## Cd-doped wurtzite ZnO with Cd on 25% of cation sites, stress-free, single Zn₃₆Cd₁₂O₄₈ special quasirandom structure, collective polarization reversal through the hexagonal-BN-like intermediate
DFT-LDA results
remark: not checked against measurements
barrier height for polarization switching: 108.9 meV per formula unit
E_reversed − E_initial (dopants fixed in place): 0.7 meV per formula unit
ferroelectric polarization P_s along c, half of the total reversal 2P_s: 82.1 μC/cm2

## α-quartz SiO₂, substitutional As on the O site, total magnetic moment 0 μB for q = +1 and 1 μB for q = 0
HSE06 hybrid DFT results
remark: the spin is unsure; a lower state was found
ε(+/0) − E_v: 2.56 eV
E_c − ε(+/0): 5.27 eV